DFT results

crystal; system; functional; remark; result
CH3CH2SH on clean Ru(10-10); coverage 1.09 per nm², reacted: split into C2H5S (on Ru) and H (on Ru), 1 S-H bond opened; rev-vdW-DF2; "the same calculation in r2SCAN+rVV10 missed its lab check; other products may be lower"; E_ads for reactive adsorption from the gas phase (negative if exothermic) -2.92 eV
AlN; substitutional magnesium impurity at the aluminum site neighboring a substitutional silicon impurity at the aluminum site (Mg(Al)–Si(Al)), charge +1, spin 1/2, about C1 symmetry, nucleus: Mg with 4 N at 1.98 to 2.24 Å, part of the defect, 2.24 Å from the atom with the most spin; r²SCAN on HSE06 geometries; -; "²⁵Mg quadrupolar coupling constant CQ 19.7 MHz; Voronoi spin population of the atom 0.020 electrons"
single magnesium adatom at the B-type step edge, with its triangular microfacet, on gold (111); -; r²SCAN+rVV10; -; energy at the lower step edge relative to the terrace -0.616 eV
Si-decorated Σ3 (111)[1-10] STGB of BCC W; 1.44 solute atoms/nm²; GGA-PBEsol; the same calculation in r2SCAN missed its lab check; most negative segregation energy among the sites, from the most stable site in bulk W (negative = attractive) -1.40 eV
amorphous oxide of Ga and Zn in the atomic ratio 5:1; "Ga atom (neighbours O at 1.88, 1.92, 1.93 and 1.98 Å; H at 1.66 Å; nearest metal Ga at 2.80 Å; 1.66 Å from the defect) at interstitial H (charge -1; as H on metal; nearest metals Ga at 1.7 Å, Ga at 1.9 Å, Ga at 2.7 Å, Ga at 3.3 Å and Ga at 3.4 Å)"; HSE06 ΔSCF on r²SCAN geometries; "not checked against measurements; a learned potential made the glass; usually not the lowest form at this charge; without the cell's charged background, about 0.2 eV higher per unit of positive charge"; Ga 2p core-level binding energy shift relative to the Ga average in the defect-free film -0.31 eV
Zr(NMe2)4 adsorbed on β-Si3N4(0001) with 6.0 OH and 6.0 NH per nm²; coverage 0.67 per nm², reacted: ZrC8H25N4 (with H from the surface, on O); rev-vdW-DF2//r²SCAN+rVV10; "not checked against measurements; the surface is metastable, as it has a lower form; other products may be lower"; E_ads for reactive adsorption from the gas phase (negative if exothermic) -1.88 eV
gas–solid reaction 5 Mo(C6H6)2(g) + 3 SiHCl3(g) + 3 H2(g) → Mo5Si3(s) + 10 C6H6(g) + 9 HCl(g); -; ωB97M-V with measured sublimation enthalpies and rev-vdW-DF2's formation energy of the solid; this method missed its lab check; enthalpy of reaction at 298 K -7.00 eV
amorphous oxide of In and Ga in the atomic ratio 1:1; O atom (bonded to 3 In and 1 Ga at 1.97 to 2.20 Å), pristine, quenched model 8; r2SCAN meta-GGA; "such values missed their lab check; a learned potential made the glass"; "oxygen-17 quadrupolar coupling C_Q -2.23 MHz; asymmetry ηQ of the quadrupole coupling tensor 0.34"